DFT results

compound & system & functional & remark & mean energy of the minority-spin Re d level in the conduction band relative to the VBM [eV] & minimum energy of the minority-spin Re d band within the conduction band, measured from the valence-band edge [eV] & E$_{top}$(Re d, minority spin, in CB) − E$_{VBM}$ [eV] & degree of filling of the minority-spin rhenium d impurity level lying in the conduction band [%] & Re-projected weight of the minority-spin Re d level within the conduction band [%] \\
\hline
Re-doped HfS$_2$ (P3̅m1), 2.08% Re_Hf, 3.1×10²⁰ cm⁻³ & bulk layered structure, periodically repeated neutral impurities, r2SCAN+rVV10 lattice of the pure host, spin-orbit coupling not included & TASK on r2SCAN+rVV10 geometries & not checked against measurements & 1.98 & 1.81 & 2.05 & 0.0 & 45 \\
InGaZnO$_4$ (space group R3m) doped with 1.4×10²¹ cm⁻³ Re on 11.1% of the Zn sites & crystal with Ga and Zn in separate layers, ordered array of neutral dopants, lattice fixed at undoped r2SCAN, site symmetry 1, no SOC & TASK on r2SCAN geometries & not checked against measurements; another form is close in energy, and other methods may prefer it & 5.18 & 4.75 & 5.86 & 0.0 & 65 \\